GaBi (space group P4/nmm) by r2SCAN+rVV10 -> energy of formation 0.1 eV per atom
TiAs (space group P63/mmc) by r2SCAN meta-GGA -> energy of formation -1.1 eV per atom
CuGa0.375Al0.625Te2 (space group I-42d), random-alloy phase by r2SCAN+rVV10 -> energy of formation -0.4 eV per atom
PtTiSe4 (space group P2/m) by r2SCAN+rVV10 -> energy of formation -0.8 eV per atom
Mn2.5Ti2.5Ge3 (space group P63/mcm), random-alloy phase by r2SCAN meta-GGA -> energy of formation -0.5 eV per atom
La3As2 (space group R-3m) by r2SCAN+rVV10 -> energy of formation -1.4 eV per atom
Co0.25Fe0.75Pt (space group P4/mmm), random-alloy phase by r2SCAN meta-GGA -> energy of formation -0.3 eV per atom
Hf2GaC (space group P63/mmc) by r2SCAN meta-GGA -> energy of formation -0.8 eV per atom
ScNiSn (space group Pnma) by r2SCAN meta-GGA -> energy of formation -0.6 eV per atom
Ti2AlC (space group R-3m) by r2SCAN meta-GGA -> energy of formation -0.7 eV per atom
CsOsP (space group P4/nmm) by r2SCAN+rVV10 -> energy of formation -0.4 eV per atom
Bi1.917Fe0.083S3 (space group Pnma), random alloy by r2SCAN+rVV10 -> energy of formation -0.4 eV per atom